Simulation summary

transition-state theory on r²SCAN+rVV10 run on amorphous SiO2 with 4.1 OH/nm², reaction OH* + Hthd → thd* + H2O (Hthd = 2,2,6,6-tetramethyl-3,5-heptanedione (enol)), 1.45 nm² periodic slab, gas held at 10 Pa (remark: not checked against measurements; one patch of a glass that a learned potential made; the slab has a lower form) finished: Arrhenius activation energy of desorption of the gaseous product (250 °C) = 0.33 eV, log10 of the prefactor of desorption of the gaseous product in s⁻¹ (250 °C) = 15.6, log10 of the rate constant of desorption of the gaseous product in s⁻¹ (250 °C) = 12.4
transition-state theory on HSE06-D3(BJ)//r²SCAN+rVV10 run on amorphous HfO2 with 6.7 OH/nm², reaction O-H* + Hf(NEtMe)4 → O-Hf(NEtMe)3* + HNEtMe (Hf(NEtMe)4 = tetrakis(ethylmethylamido)hafnium) at a full inhibitor layer of bis(dimethylamino)dimethylsilane (bound by SiMe2(NMe2)2 + H* → SiC4H12N* + C2H7N; 1.7 per nm²), 1.19 nm² periodic slab, gas held at 10 Pa (remark: not checked against measurements; a surface atom is drawn up, over an unknown barrier; one patch of a glass that a learned potential made; with estimated vibrations) finished: Arrhenius activation energy of desorption of the gaseous product (250 °C) = 0.24 eV, log10 of the rate constant of desorption of the gaseous product in s⁻¹ (250 °C) = 12.6
transition-state theory on r²SCAN+rVV10 run on amorphous TiO2 with 4.1 OH per nm², reaction [C4H9S]* + Ti(NMe2)4 → NMe2* + [C4H9S]Ti(NMe2)3 (Ti(NMe2)4 = tetrakis(dimethylamido)titanium) at a full inhibitor layer of butanethiol (bound by BuSH + OH* → C4H9S* + H2O; 2.7 per nm²), 1.46 nm² cell, gas at 10 Pa (remark: not checked against measurements; in the adsorbed product the ligand only bridges to the surface; one patch of a glass that a learned potential made; with estimated vibrations) finished: Arrhenius activation energy of desorption of the gaseous product (250 °C) = 1.55 eV, log10 of the prefactor of desorption of the gaseous product in s⁻¹ (250 °C) = 23.9, log10 of the rate constant of desorption of the gaseous product in s⁻¹ (250 °C) = 9.0
transition-state theory on HSE06-D3(BJ)//r²SCAN+rVV10 run on amorphous Si3N4 with 4.3 NH2 and 4.3 NH per nm², reaction N-H* + MoCl5 → N-MoCl4* + HCl at a full inhibitor layer of 2,2,6,6-tetramethyl-3,5-heptanedione (enol) (bound by Hthd + NH2* → C11H19O2* + NH3; 1.7 per nm²), less one molecule per cell,, 1.16 nm² cell, gas at 10 Pa (remark: not checked against measurements; its edge-sharing tetrahedra may be unusually reactive; one patch of a glass that a learned potential made; the reference layer relaxed to a lower form; the slab has a lower form; with estimated vibrations) finished: Arrhenius activation energy of desorption of the gaseous product (400 °C) = 0.94 eV, log10 of the rate constant of desorption of the gaseous product in s⁻¹ (400 °C) = 9.0
transition-state theory on optB88-vdW//r²SCAN+rVV10 run on Cu2O(100) surface bearing 5.6 bridging OH groups per nm², representing the native oxide of copper, reaction O-H* + MoCl5 → O-MoCl4* + HCl at a full inhibitor layer of bis(dimethylamino)dimethylsilane (bound by SiMe2(NMe2)2 + H* → SiC4H12N* + C2H7N; 1.4 per nm²), 1.43 nm² periodic slab, gas held at 10 Pa (remark: not checked against measurements; with estimated vibrations) finished: Arrhenius activation energy of desorption of the gaseous product (400 °C) = 0.41 eV, log10 of the rate constant of desorption of the gaseous product in s⁻¹ (400 °C) = 12.4
transition-state theory on r²SCAN+rVV10 run on bare Ru(0001), reaction C6H15O3Si* + H2 → Si(nPr)(OMe)3 + H* at a full inhibitor layer of trimethoxy(propyl)silane (bound by Si(nPr)(OMe)3 → SiC6H15O3* + ½ H2; 1.9 per nm²), 1.57 nm² cell, gas at 10 Pa (remark: this method missed its lab check on layers' densities and losses; the reference surface relaxed to a lower form) finished: Arrhenius activation energy of desorption of the gaseous product (250 °C) = 1.22 eV, log10 of the prefactor of desorption of the gaseous product in s⁻¹ (250 °C) = 19.8, log10 of the rate constant of desorption of the gaseous product in s⁻¹ (250 °C) = 8.1
transition-state theory on ωB97M-V//r²SCAN+rVV10 run on amorphous Ta2O5 with 4.7 OH/nm², reaction C4H12NOSi* + H2O → C4H13NOSi + OH* at a full inhibitor layer of bis(dimethylamino)dimethylsilane (bound by SiMe2(NMe2)2 + H* → SiC4H12N* + C2H7N; 3.1 per nm²), 1.27 nm² periodic slab, gas held at 10 Pa (remark: r2SCAN+rVV10 missed its lab check on layers' densities and losses; one patch of a glass that a learned potential made; the slab has a lower form) finished: Arrhenius activation energy of desorption of the gaseous product (250 °C) = 0.58 eV, log10 of the rate constant of desorption of the gaseous product in s⁻¹ (250 °C) = 12.5
transition-state theory on ωB97M-V//r²SCAN+rVV10 run on hydroxylated m-ZrO2(-111) slab carrying 4.5 bridging OH per nm², reaction O-H* + Si(nPr)(OMe)3 → O-Si(nPr)(OMe)2* + MeOH (Si(nPr)(OMe)3 = trimethoxy(propyl)silane), 1.33 nm² periodic slab, gas held at 10 Pa (remark: not checked against measurements) finished: Arrhenius activation energy of desorption of the gaseous product (250 °C) = 0.78 eV, log10 of the rate constant of desorption of the gaseous product in s⁻¹ (250 °C) = 9.2
transition-state theory on HSE06-D3(BJ)//r²SCAN+rVV10 run on amorphous Al2O3 with 7.2 OH/nm², reaction [C5H7O2]* + Mo(PhEt)2 → [C5H7O2]Mo(PhEt)* + PhEt (Mo(PhEt)2 = bis(ethylbenzene)molybdenum) at a full inhibitor layer of acetylacetone (enol) (bound by Hacac + OH* → C5H7O2* + H2O; 3.6 per nm²), less one molecule per cell,, 1.11 nm² periodic slab, gas held at 10 Pa (remark: not checked against measurements; one patch of a glass that a learned potential made; the slab has a lower form; with estimated vibrations) finished: Arrhenius activation energy of desorption of the gaseous product (250 °C) = 0.59 eV, log10 of the rate constant of desorption of the gaseous product in s⁻¹ (250 °C) = 11.0
transition-state theory on r²SCAN+rVV10 run on clean Mo(110) surface, reaction C6H9* + H2 → hexyne + H* at a full inhibitor layer of 3-hexyne (bound by hexyne → C6H9* + ½ H2; 3.3 per nm²), 1.54 nm² periodic slab, gas held at 10 Pa (remark: this method missed its lab check on layers' densities and losses; the reference surface relaxed to a lower form) finished: Arrhenius activation energy of desorption of the gaseous product (250 °C) = 3.00 eV, log10 of the prefactor of desorption of the gaseous product in s⁻¹ (250 °C) = 20.5, log10 of the rate constant of desorption of the gaseous product in s⁻¹ (250 °C) = -8.4
transition-state theory on rev-vdW-DF2//r²SCAN+rVV10 run on Si(100)-(2×1), with one H on each dimer atom, reaction Si-H* + HfCl4 → Si-Cl* + HfHCl3, 1.18 nm² cell, gas at 10 Pa (remark: not checked against measurements) finished: Arrhenius activation energy of desorption of the gaseous product (250 °C) = 0.48 eV, log10 of the rate constant of desorption of the gaseous product in s⁻¹ (250 °C) = 12.8
transition-state theory on rev-vdW-DF2//r²SCAN+rVV10 run on AlN(0001) surface terminated by NH2 on three quarters of the top Al and by NH3 on the remaining quarter, reaction N-H* + MoF6 → N-MoF5* + HF, 1.00 nm² periodic slab, gas held at 10 Pa (remark: not checked against measurements; other bonds change too; the polar slab has an unscreened field) finished: Arrhenius activation energy of desorption of the gaseous product (250 °C) = 0.48 eV, log10 of the rate constant of desorption of the gaseous product in s⁻¹ (250 °C) = 10.4
transition-state theory on r²SCAN+rVV10 run on clean Cu(111) surface, reaction [C6H6N]* + Hf(OiPr)4 → OiPr* + [C6H6N]Hf(OiPr)3 (Hf(OiPr)4 = tetraisopropoxohafnium) at a full inhibitor layer of aniline (bound by aniline → C6H6N* + ½ H2; 5.4 per nm²), 1.48 nm² periodic slab, gas held at 10 Pa (remark: not checked against measurements; a surface atom is drawn up, over an unknown barrier; with estimated vibrations) finished: Arrhenius activation energy of desorption of the gaseous product (250 °C) = 1.53 eV, log10 of the prefactor of desorption of the gaseous product in s⁻¹ (250 °C) = 19.2, log10 of the rate constant of desorption of the gaseous product in s⁻¹ (250 °C) = 4.5